Calculated properties

Formula  Space group  Method  Remark  Magnetic moment per atom [Bohr magnetons per atom]  expt.
B4Be4Cr2W  I4/mmm  DFT (r2SCAN)  the magnetic order is undecided  0.00  -
Ag4Se  Pmn21  r2SCAN+rVV10  -  0.00  -
CuNiPt  I4mm  DFT (r2SCAN)  the magnetic order is undecided  0.32  -
tetragonal Ba2YCu3O6  P4/mmm  DFT (r2SCAN)  -  0.00  -
Co2CuO3  P3m1  r2SCAN+U  -  0.00  -
CdNi3XeO8  R-3m  r2SCAN+U  -  0.00  -
MnNiO3  C2/m  DFT (r2SCAN)  -  0.20  MnNiO3 (R-3): saturation moment per atom = 0.152 μB (0 K)
Cu2O3V  P-3  r2SCAN+U  the magnetic order is undecided  0.03  -
F8MoV  P21  HSE06+D3  the magnetic order is undecided  0.00  -
FeIr2Ni  I-4m2  DFT (r2SCAN)  -  1.00  -
GaMoSbSe5  R3m  r2SCAN+rVV10  -  0.00  -
MoO6Zn3  R3  DFT (r2SCAN)  -  0.00  -
CoTi2Te5  P63/mmc  r2SCAN+rVV10  the magnetic order is undecided  0.00  -
As2Cu2Mn2Te2Y  P-3m1  DFT (r2SCAN)  -  0.00  -
F6NiPd2  P63/mcm  r2SCAN+U  the magnetic order is undecided  0.00  -
N2Nb5  P-1  DFT (r2SCAN)  -  0.00  -
OSSn  R-3m  r2SCAN+rVV10  -  0.00  -
PtSb2Si  P4/mmm  r2SCAN+rVV10  -  0.00  -
TaSi  Pnma  DFT (r2SCAN)  -  0.00  -
Fe2GaGeIr2Ti2  P-4m2  DFT (r2SCAN)  -  0.00  -
CaPtOF2  Pmm2  DFT (r2SCAN)  the magnetic order is undecided  0.00  -
NiSnTe3  Cm  r2SCAN+rVV10  -  0.00  -
F4N2O2Pd  Cmce  DFT (r2SCAN)  -  0.00  -
Ni2VW  P21/m  DFT (r2SCAN)  -  0.00  -